Rb2LiPdF6 in I4/mmm | r2SCAN meta-GGA | max. atomic-sphere spin moment ms 0.61 Bohr magnetons